Simulation summary

At the HSE06 on r²SCAN geometries level, an In atom (bonded to 6 O; to 5 O without the defect; 3.80 Å from the defect) at interstitial H (charge -1; as H on metal; nearest metals Ga at 1.6 Å, Zn at 1.8 Å, Zn at 2.9 Å, Ga at 3.1 Å and Zn at 3.5 Å) in amorphous-phase InGaZnO$_{4}$ (remark: such values missed their lab check, which had only other elements; a learned potential made the glass; usually not the lowest form at this charge; includes a lasting rearrangement of the glass) shows a quadrupole coupling constant C_Q of ¹¹⁵In of 184 MHz.